DFT results

- gaseous IrI, name: iridium monoiodide: ωB97X-D3(BJ) net atomic charge of iridium in the Hirshfeld scheme 0.12 e, net atomic charge of iodine in the Hirshfeld scheme -0.12 e, integrated spin density on the Ir atom (Hirshfeld partitioning) 1.89, integrated spin density on the I atom (Hirshfeld partitioning) 0.11